Simulation summary

Compound, Symmetry, Case, Method, Result
ZnB2O4, #5, wavelength: 532, "at 532 nm, r²SCAN carried to HSE06's gap by Miller's rule", "largest effective nonlinear optical coefficient d_eff under phase matching at 532 nm 1.41 pm/V; d_eff²/n³ for phase-matched SHG at 532 nm 0.38 pm²/V²; d_powder(532 nm) 1.43 pm/V; max. d_SHG (all polarizations parallel, λ = 532 nm) 2.14 pm/V"
B4N4H3F3, #146, wavelength: 532, "at 532 nm, r²SCAN carried to HSE06's gap by Miller's rule", largest effective nonlinear optical coefficient d_eff under phase matching at 532 nm 4.01 pm/V; d_eff²/n³ for phase-matched SHG at 532 nm 3.14 pm²/V²; d_powder(532 nm) 4.06 pm/V; largest nonlinear optical coefficient d over all directions at 532 nm with all waves co-polarised 5.88 pm/V